{"formula": "ordered Ba₀.₂₅Sr₀.₇₅ZrO₃", "sg": "#111", "xc": "PBE0", "theoretical direct gap Eg,dir [eV]": 5.882}